Computed values

polar Pca2₁ phase of Hf0.5Zr0.5O2 with 6.25 cat.% Ga and compensating vacancies on 1.56% of O sites, (111) film, equibiaxial strain +2%, one SQS realization, cell contents Hf15Zr15Ga2O63 by r2SCAN+rVV10 => effective coordination number around Ga 5.1, d_mean(Ga), bond length 1.979 Å, effective coordination number around Hf 6.5, d_mean(Hf), bond length 2.132 Å, effective coordination number around Zr 6.4, d_mean(Zr), bond length 2.142 Å
GeCl4 adsorbed on OH-terminated amorphous SiO2 (4.1 OH nm⁻²), molecular adsorption, coverage 0.69 nm⁻² by r2SCAN+rVV10 (remark: one small patch, and a learned potential made the glass; the surface is metastable, as it has a lower form) => net atoms-in-molecules (Bader) charge on the adsorbate 0.03 e, vacuum level shift upon adsorption -0.04 eV
IrZr (Cmcm) by r2SCAN with spin–orbit coupling (remark: not checked against measurements) => G/A (ballistic) across (111) 0.523 ×10¹⁵ S/m², direction-averaged specific Sharvin conductance 0.412 ×10¹⁵ S/m²
polar Pca2_1 Hf0.5Zr0.5O2(001) slab between the Ti faces of two TiN(111) electrodes shorted together, 8 cation planes thick, ordered alloy, rock-salt TiN strained to fit the film, abrupt single-domain model, polarization counted from cubic fluorite, polarized from bottom to top, with one O vacancy between cation planes 7 and 8 from the bottom, on a site that is threefold in the bulk, one per 79 Å², neutral cell by spin-polarized r2SCAN+rVV10 on geometries relaxed without spin (remark: not checked against measurements; the film became distorted at an interface) => VFE (uncorrected, relative to O2 at 0 K) 5.78 eV
H-elimination step cyclo[CH(CH3)CH2CH2CH2CH2]* → cyclo[C(CH3)CH2CH2CH2CH2]* + H* on an Ir(211) slab by harmonic transition-state theory on optB88-vdW//rev-vdW-DF2 (remark: the same calculation in rev-vdW-DF2 missed its lab check on barriers) => log10(k1/s⁻¹), forward step, T = 200 °C 7.9, log10(k1/s⁻¹), forward step, T = 300 °C 8.6, log10(k1/s⁻¹), forward step, T = 400 °C 9.1, log10 of the reverse rate constant in s⁻¹ at 300 °C, per site at unit coverages 3.8, log10 of the reaction probability per gas-surface collision at 300 °C -0.1
amorphous Si3N4 surface with 4.3 NH2 nm⁻² and 4.3 NH nm⁻², tricarbonyl(trimethylenemethane)ruthenium adsorbed on a full inhibitor layer of benzenethiol (bound by PhSH + NH2* → C6H5S* + NH3; 3.4 per nm²), less one molecule per cell,, 1.16 nm² supercell, gas pressure 10 Pa by transition-state theory on optB88-vdW//r2SCAN+rVV10 (remark: not checked against measurements; one patch of a glass that a learned potential made; the slab has a lower form; with estimated vibrations) => log10(equilibrium coverage) of the molecularly adsorbed species at 250 °C, as a fraction of sites and with reactions neglected -7.8
wurtzite aluminum nitride, Ag_Al by r²SCAN (remark: the spin is unsure) => unpaired electron count at charge +1 3, unpaired electron count at charge 0 2, unpaired electron count at charge -1 1, unpaired electron count at charge -2 0.0, local magnetic moment on the Ag atom in charge state +1, within its PAW sphere 0.57 μ_B, local magnetic moment on the Ag atom in charge state 0, within its PAW sphere 0.45 μ_B
MoSi2 (C11b), (112)[1-10] symmetric tilt GB, Sn on Mo site, substitutional at the most compressed Mo site, one solute per 0.82 nm² by r²SCAN (remark: not checked against measurements; the solute relaxes over 1 Å off that site) => solute binding energy relative to a substitutional site in bulk MoSi2, negative if bound -1.73 eV
the aqueous cleavage of the Si-N bond of Si(SiH3)(NH2)2-NHSiH3 (a cluster model of silicon-rich nitride) by HF2⁻, 3 further explicit waters, etchant at 1 mol/L, associative path by ωB97M-V/C-PCM//B3LYP-D4 (remark: this method missed its lab check; the change with temperature is unreliable; probably overstates the barrier, as another protonated group would leave first; ωB97M-V's Si-N barriers are far below those from measured etch rates) => base-10 logarithm of the per-bond Eyring rate in s⁻¹ at 80 °C and an etchant concentration of 1 mol L⁻¹ 3.4
complexation of [Hf(OH)4(H2O)2] by Cl⁻ in water that consumes H⁺ and yields [HfCl(OH)3(H2O)2] plus H2O by r2SCAN-D4/SMD//B3LYP-D4 with 12 explicit outer waters (remark: not checked against measurements, and ωB97M-V/SMD's mean absolute error on binding constants is 1.8 log units) => log Keq at 25 °C 1.6
gaseous WMe3, name: trimethyltungsten by PBE0-D3(BJ)//ωB97X-D3(BJ) (remark: the doublet is spin-contaminated, so the true gap may differ much) => Eel(doublet) − Eel(quartet) 0.58 eV
the reaction SiI3CH3* → SiI2CH3* + I* on Si-terminated tetragonal WSi2(112) by harmonic transition-state theory on optB88-vdW//rev-vdW-DF2 (remark: the same calculation in rev-vdW-DF2 missed its lab check on barriers) => log10(k1/s⁻¹), forward step, T = 200 °C 10.3, log10(k1/s⁻¹), forward step, T = 300 °C 10.8, log10(k1/s⁻¹), forward step, T = 400 °C 11.1, log10 of the reverse rate constant in s⁻¹ at 300 °C, per site at unit coverages -3.0, log10 of the reaction probability per gas-surface collision at 300 °C -0.1
amorphous In-Ga-O with In:Ga = 3:1, O atom (bonded to 2 In and 1 Ga; 2.96 Å from the defect) at an O vacancy holding one H (charge +1; as H on metal; the missing O was bonded to 2 In and 1 Ga; nearest metals Ga at 1.8 Å, In at 2.6 Å, In at 2.6 Å, Ga at 2.9 Å and In at 3.6 Å) by HSE06 on r2SCAN geometries (remark: such values missed their lab check; a learned potential made the glass) => oxygen-17 quadrupolar coupling C_Q 3.93 MHz
zinc-blende ZnS, interstitial Cu diffusion, path: the lowest for long-range travel, charge +1 by PBEsol (remark: not checked against measurements) => migration energy barrier 0.47 eV, migration volume ΔVm = ∂Em/∂P -1.6 Å³, strain derivative of the migration barrier for biaxial strain in the (001) plane (tensile positive), minimum over orientations 5 meV/%, rate of change of the diffusion barrier with equibiaxial tensile strain in the (001) plane, highest value over orientations 9 meV/%, minimum strain derivative of the migration barrier over orientations, uniaxial stress along [110] (tensile strain positive) -1 meV/%, (∂Em/∂ε)_max over orientations, uniaxial stress along [110], tension positive 10 meV/%
gas-phase dissociative ionization e⁻ + Si(NMe2)3(OMe) → Si(NMe2)3 + OCH3⁺ (rearranged) + 2 e⁻ by PBE0-D3(BJ)//ωB97X-D3(BJ) (remark: not checked against measurements) => thermochemical threshold Eth(0 K) 12.23 eV
Ge3LaRu (I4mm), r²SCAN geometry by r2SCAN with spin–orbit coupling => ρλ along the a axis at constant λ 23.8 ×10⁻¹⁶ Ω m², c-axis ρ₀λ figure of merit in the constant-mean-free-path approximation 12.7 ×10⁻¹⁶ Ω m², resistivity-mean free path product ρλ in the constant-λ approximation (from the orientationally averaged conductivity) 18.5 ×10⁻¹⁶ Ω m²